Simulation summary

crystal	symmetry	case	theory	wavenumber of the lowest-lying optical phonon at the Brillouin zone centre (negative if imaginary) [cm^-1]
Zr2Ti2PbAs	I4mm, #107	lattice fixed to that of Zr2Ti2PbSb	PBEsol	81.81